Computed values

At the rev-vdW-DF2 level, Si3H8* on Si-terminated PtSi(011) (b < a < c) at a preadsorbed F coverage of 5.1 nm⁻² (A = 1.58 nm²) (remark: it may split as it lands) shows a net atoms-in-molecules (AIM) charge of the adsorbate of 0.17 e, a work function shift upon adsorption of -0.49 eV and an ω_max of the adsorbate (harmonic) of 2188 1/cm. According to rev-vdW-DF2, SiH4 on Rh(211) with 1.7 hfac nm⁻² preadsorbed (1.78 nm² cell, hfac: hexafluoroacetylacetonate) (remark: an adsorbed state may be short-lived; only a state on top of the layer, and a chemisorbed one may have been missed; it may split as it lands; the layer has a lower arrangement that the search missed) has a net atoms-in-molecules (AIM) charge of the adsorbate of 0.03 e, a work function shift upon adsorption of 0.02 eV and an ω_max of the adsorbate (harmonic) of 2192 1/cm. At the rev-vdW-DF2 level, HCHO* on N(CH3)2-precovered Mo(110), 4.5 N(CH3)2 nm⁻² (A = 1.12 nm²) (remark: the layer rearranges into a higher form than its reference, and a lower one may exist) shows a net atoms-in-molecules (AIM) charge of the adsorbate of -0.94 e, a work function shift upon adsorption of -0.02 eV and an ω_max of the adsorbate (harmonic) of 3020 1/cm. At the rev-vdW-DF2 level, RuCl4* on C2H5-precovered Ru(0001), 4.9 C2H5 nm⁻² (A = 1.02 nm²) (remark: the layer rearranges into a higher form than its reference, and a lower one may exist; the layer has a lower arrangement that the search missed; the search may have missed a lower arrangement of the layer) shows a net atoms-in-molecules (AIM) charge of the adsorbate of -1.14 e, a work function shift upon adsorption of 0.88 eV and an ω_max of the adsorbate (harmonic) of 344 1/cm. At the rev-vdW-DF2 level, CCHCHCHCC on the (111) surface of platinum shows a net atoms-in-molecules (AIM) charge of the adsorbate of -0.27 e, a work-function difference between the surface with and without the adsorbate, one adsorbate per 1.29 nm² of -0.90 eV and an ω_max of the adsorbate (harmonic) of 3092 1/cm. At the rev-vdW-DF2 level, SiH4 on Ni/Si-terminated NiSi(111) in the presence of preadsorbed CH2CHCH2 (1.7 × 10¹⁴ cm⁻²) (A = 1.16 nm²) (remark: it may split as it lands) shows a net atoms-in-molecules (AIM) charge of the adsorbate of -0.05 e, a work function shift upon adsorption of 0.05 eV and an ω_max of the adsorbate (harmonic) of 2096 1/cm. According to r2SCAN+rVV10, BCl3 adsorbed on bare NiO(100) (coverage 0.73 per nm², intact) (remark: no Hubbard U) has a net QTAIM charge of the adsorbate of 0.10 e, a vacuum level shift upon adsorption of 0.66 eV and an adsorbate spin magnetic moment from Hirshfeld partitioning (absolute value) of 0.05 μ_B. According to rev-vdW-DF2, Ir(acac) adsorbed on Ir(100) (acac: acetylacetonate) has a net atoms-in-molecules (AIM) charge of the adsorbate of -0.43 e, a work-function difference between the surface with and without the adsorbate, one adsorbate per 1.19 nm² of -0.70 eV and an ω_max of the adsorbate (harmonic) of 3053 1/cm.